{"formula": "Ca4PdAg", "sg": "P4/mcc, #124", "case": "nickel dopant on a palladium site, substitution level 1/4", "xc": "DFT-HSE06", "ΔE_sub [eV]": 1.74}
{"formula": "TiNiCuZn", "sg": "F-43m, #216", "case": "platinum dopant on a copper site, substitution level 1/8", "xc": "DFT-HSE06", "ΔE_sub [eV]": -1.93}
{"formula": "Ta4C2SbAs", "sg": "P-6m2, #187", "case": "aluminum dopant on an arsenic site, substitution level 1/4", "xc": "DFT-HSE06", "ΔE_sub [eV]": 1.55}
{"formula": "Pt2Ge", "sg": "P31m, #157", "case": "nickel dopant on a platinum site (11-fold site), substitution level 1/18", "xc": "PET-OMat-S (machine-learned potential)", "ΔE_sub [eV]": 0.22}
{"formula": "GaAl5", "sg": "P-6m2", "case": "In substituting for Ga, 1 in 4", "xc": "DFT-r2SCAN", "ΔE_sub [eV]": 0.51}
{"formula": "Ba2Pd3AuIn4", "sg": "C222, #21", "case": "lanthanum dopant on a barium site, substitution level 1/6", "xc": "DFT-PBEsol", "ΔE_sub [eV]": -0.17}
{"formula": "Mg2ZnO3", "sg": "P4/mmm, #123", "case": "cadmium dopant on a zinc site, substitution level 1/8", "xc": "DFT-PBEsol", "ΔE_sub [eV]": 1.40}
{"formula": "PdNb2S6", "sg": "C2/m, #12", "case": "phosphorus dopant on a sulfur site (site 1 of 3), substitution level 1/18", "xc": "DFT (LDA)", "remark": "doubtful: it includes the strain energy of another functional's geometry", "ΔE_sub [eV]": 1.70}
{"formula": "CrVO4-type InPO4", "case": "thallium dopant on an indium site, substitution level 1/6", "xc": "PET-OMat-S+D3(BJ) (machine-learned potential)", "ΔE_sub [eV]": 2.54}
{"formula": "HfNb2Mo3", "sg": "P4/mmm, #123", "case": "tantalum dopant on a niobium site, substitution level 1/8", "xc": "DFT-PBEsol", "ΔE_sub [eV]": -0.10}
{"formula": "ScFe6Ga6", "sg": "C2/m, #12", "case": "mercury dopant on a gallium site (site 2 of 3), substitution level 1/12", "xc": "r²SCAN+rVV10", "remark": "doubtful: it includes the strain energy of another functional's geometry", "ΔE_sub [eV]": 1.42}
{"formula": "ScCuIn", "sg": "P6_3/mmc, #194", "case": "niobium dopant on a scandium site, substitution level 1/12", "xc": "DFT-HSE06", "ΔE_sub [eV]": 1.21}
{"formula": "PoI4", "sg": "P-1, #2", "case": "selenium dopant on an iodine site (2-fold site), substitution level 1/24", "xc": "rVV10", "ΔE_sub [eV]": 1.59}
{"formula": "Pd4Cu3As", "sg": "I4/mmm, #139", "case": "phosphorus dopant on an arsenic site, substitution level 1/4", "xc": "PET-OMat-S (machine-learned potential)", "ΔE_sub [eV]": -0.08}
{"formula": "Ti2Ir2Co2ZnIn", "sg": "P-4m2, #115", "case": "tin dopant on an indium site, substitution level 1/4", "xc": "DFT (LDA)", "remark": "doubtful: it includes the strain energy of another functional's geometry", "ΔE_sub [eV]": -0.19}
{"formula": "Ti", "sg": "P6/mmm", "case": "Pb substituting for Ti (14-fold site), 1 in 36", "xc": "DFT-HSE06", "remark": "doubtful: it includes the strain energy of another functional's geometry", "ΔE_sub [eV]": 0.17}